Formula  Space group  Functional  Remark  Alloy formation enthalpy from the Amm2 parent compounds InGa2Sc3N6 and InGa2Y3N6 [meV per atom]
ScY2Ga2InN6  Amm2  r²SCAN  doubtful: the cell and its end members may not have kept one structure  -5.029